[DFT-PBEsol] OSiMe3/OH-terminated a-SiO2 (2.1 and 2.1 groups/nm², respectively), band of the symmetric Si-O stretch of OH bonded to Si (mixed with the bend of OH bonded to Si; motion of the slab's own bonds; one mode per cell), A_cell = 1.5 nm² (remark: not checked against measurements; one small patch, and a learned potential made the glass): IR intensity per cell from the dynamic dipole normal to the surface = 0.1 km/mol
[DFT-PBEsol] Si(001)-2×1 with all other surface sites capped by H, band of the symmetric Ge-H stretch of GeH3 bonded to Si (one mode per cell) at the reacting site after the step Ge2H6(g) → GeH3* + GeH3* (at neighbouring atoms of two dimers in one row (bare Si and bare Ge)), A_cell = 2.4 nm² (remark: not checked against measurements; the product may have lower forms): IR intensity per cell from the dynamic dipole normal to the surface = 49 km/mol